r2SCAN meta-GGA gives the H-decorated V_N near the interface between Si3N4 and the polar GaN surfaces (interface 1 between GaN (Ga face, (0001)) and amorphous Si3N4, 5.1 Å into the Si3N4) (remark: one site in one model; includes a wider rearrangement of the stack; the passivant doesn't stay bonded at the defect; its rebonding leaves an atom further out short of a bond; its depth differs with its charge; not checked against measurements) a hydrogen binding energy relative to the interstitial 1.8 Å inside amorphous Si3N4, with the Fermi level at the middle of the GaN band gap (positive if bound) of -0.36 eV and a hydrogen binding energy relative to the interstitial 1.8 Å inside amorphous Si3N4, with the Fermi level at the GaN conduction band minimum (positive if bound) of 0.04 eV.